DFT results

Compound; Case; Theory; Remark; Highest harmonic wavenumber of the defect's atoms, with the host held [cm-1]; Bader charge of that F [e]
interstitial F in amorphous InGaZnO4 (cooled at 3 K/ps); charge -1, as a fluoride ion, with F bonded to Ga at 1.94 Å, In at 2.17 Å; r2SCAN meta-GGA; a learned potential made the glass; 384; -0.79